When Sr4CaYCu4Co2O14 (C2/m) is calculated with r2SCAN+U, the quadrupole coupling size (Co) is 53.9 MHz and the highest NQR line (Co) is 10.9 MHz.
We ran r2SCAN on BiNiTe (#31) and found that its quadrupole coupling size (Ni) is 7.40 MHz, its highest NQR line (Ni) is 3.70 MHz, its field gradient Vzz (Te) is 13.2 ×10²¹ V/m² and its field gradient's asymmetry (Te) is 0.86.
We ran r2SCAN on TaMn<sub>2</sub>Al<sub>5</sub> (#139) and found that its quadrupole coupling size (Mn) is 34.7 MHz and its highest NQR line (Mn) is 10.4 MHz.
When Pt2GaGe (P21/m) is calculated with r2SCAN, the quadrupole coupling size (Ge) is 35.5 MHz and the highest NQR line (Ge) is 5.62 MHz.